DFT results

triclinic yttrium metaborate [P$\bar{1}$, triclinic], temperature: 300 / PET-MAD, anharmonic (SCPH), static frequency at 300 K, on a structure that the potential relaxed and DFT didn't / static ω(Γ) of the lowest optical branch at T = 300 K (SCPH, MLIP) 60 1/cm
cubic AlSc [Pm$\bar{3}$m, cubic], temperature: 300 / PET-MAD, anharmonic (SCPH), static frequency at 300 K, on a structure that the potential relaxed and DFT didn't / static ω(Γ) of the lowest optical branch at T = 300 K (SCPH, MLIP) 291 1/cm